gaseous InF⁺, doublet, cation of: indium monofluoride by ωB97X-D3(BJ) => zero-point energy 0.038 eV, harmonic vibrational wavenumber 608 cm⁻¹
gaseous GeFI3⁻, doublet, anion of: fluorotriiodogermane by ωB97X-D3(BJ) => zero-point energy 0.101 eV, min. harmonic vib. freq. 17 cm⁻¹, highest harmonic vibrational frequency 636 cm⁻¹
gaseous CHF2CN⁺, doublet, cation of: difluoroacetonitrile by ωB97X-D3(BJ) => zero-point energy 0.728 eV, min. harmonic vib. freq. 182 cm⁻¹, highest harmonic vibrational frequency 2164 cm⁻¹
gaseous VCl, name: vanadium monochloride by ωB97X-D3(BJ) => zero-point energy 0.025 eV, harmonic vibrational wavenumber 403 cm⁻¹
gaseous SiH2F, name: fluorosilyl radical by ωB97X-D3(BJ) => zero-point energy 0.481 eV
gaseous Hf(NMe2)3(OEt), name: tris(dimethylamido)(ethoxo)hafnium by ωB97X-D3(BJ) => zero-point energy 8.582 eV
gaseous SiFCl3, name: trichlorofluorosilane by ωB97X-D3(BJ) => zero-point energy 0.238 eV, min. harmonic vib. freq. 162 cm⁻¹, highest harmonic vibrational frequency 944 cm⁻¹
gaseous SiF2(NMe2), name: (dimethylamido)difluorosilicon by ωB97X-D3(BJ) => zero-point energy 2.426 eV
gaseous Si(CH2tBu)(OMe)3⁺, doublet, cation of: trimethoxy(neopentyl)silane by ωB97X-D3(BJ) => zero-point energy 7.604 eV
gaseous AcOtBu⁻, doublet, in loosely held pieces, anion of: tert-butyl acetate by ωB97X-D3(BJ) (remark: the ion is at best metastable) => zero-point energy 4.546 eV
gaseous Si(vinyl)F2⁻, singlet, anion of: difluoro(vinyl)silicon by ωB97X-D3(BJ) => zero-point energy 1.262 eV, min. harmonic vib. freq. 48 cm⁻¹, highest harmonic vibrational frequency 3156 cm⁻¹
gaseous Zn(allyl)Cl⁻, doublet, anion of: (allyl)chlorozinc by ωB97X-D3(BJ) => zero-point energy 1.891 eV